Computed values

tetragonal RhTaZr2 in P4/mmm, tetragonal by r²SCAN -> E_f -0.39 eV atom⁻¹
Pt2Al3 in P-3m1, Zn substituting for Pt, 1 in 18 by HSE -> substitutional energy 2.65 eV
orthorhombic Pd2Mg5Sr in Immm, orthorhombic by r²SCAN -> E_f -0.43 eV atom⁻¹
monoclinic SnIn3Ag10Sb2 in Pm, monoclinic, neutral In monovacancy (next to 10 Ag and 2 Sb), supercell of 32 atoms by r²SCAN -> mean density of states in a window of roughly ±0.4 eV centred on E_F 0.311 states/eV per atom
tetragonal ZnCd2SeTe2 in I-4m2, tetragonal, (100) surface, 6.6 Å thick layer by HSEsol -> calculated smallest valence-to-conduction band gap at the same k-point 2.167 eV
rhombohedral PbCuF6 in R-3, rhombohedral, (11-20) surface, 10.8 Å thick layer by r²SCAN -> γ_surf 0.56 J/m2
Sr5Se4Te in I4/m, (100) surface, 19.9 Å film by HSE -> E_vac − E_CBM 2.12 eV
trigonal Zn8RuMg3 in P3m1, trigonal by AM05 -> mean density of states in a window of roughly ±0.4 eV centred on E_F 0.253 states/eV per atom
D024 Pt3Ti, Sr substituting for Ti (site 2 of 2), 1/12 substitution by HSE -> substitutional energy 2.36 eV
PtRuP, (110) surface slab, thickness of about 8 Å, with substitution of the outermost Pt by Au by r²SCAN -> mean density of states in a window of roughly ±0.2 eV centred on E_F 0.537 states/eV per atom
rhombohedral Al in R-3m, rhombohedral, (0001) surface, 14.0 Å thick layer by r²SCAN -> workfunction 4.05 eV [expt.: Al (fcc, Fm-3m): work function = 4.19 eV]
monoclinic NaH3N2C2O3 in P21/m, monoclinic, F substituting for O (site 1 of 3), 1/12 substitution by HSE -> substitutional energy -0.13 eV
cubic VNaCs2Cl6 in Fm-3m, cubic, Te substituting for Cl, 8.33% Te substitution by HSE03 -> mean density of states in a window of roughly ±0.4 eV centred on E_F 0.006 states/eV per atom, total magnetic moment per cell 3 μ_B, highest spin magnetic moment among all atomic sites 1.851 μ_B
monoclinic AlVO3 in P21/m, monoclinic, (010) surface, 12.2 Å thick layer by r²SCAN (remark: not the ground state) -> net magnetic moment μ 0.40 μ_B/atom
Hf3ZrS5Te3 in Pm, neutral S vacancy (site 1 of 5), 24-atom cell by r2SCANh -> calculated largest energy gap near the Fermi level 0.225 eV, calculated HOMO-LUMO gap 0.225 eV
tetragonal Sn2BaGe in I-42m, tetragonal by r2SCAN+SOC -> mean density of states in a window of roughly ±0.4 eV centred on E_F 0.446 states/eV per atom